Computed values

Compound & Space group & Case & Theory & Remark & Isotropic ¹⁷⁷Hf hyperfine coupling a [MHz] & Axial ¹⁷⁷Hf hyperfine coupling b (A∥ = a + 2b) [MHz] \\
\hline
monoclinic hafnium(IV) oxide & P2$_1$/c, #14 & vacancy–tungsten complex (v$_{Hf}$–W$_{Hf}$), charge -3, spin 1/2, about C1 symmetry, nucleus: Hf with 7 O at 2.06 to 2.25 Å, 3.48 Å from the atom with the most spin & DD-PBE0 on HSE06 geometries & hardly checked against measurements for such a metal; the isotropic part lacks core polarization & 9.27 & -0.21 \\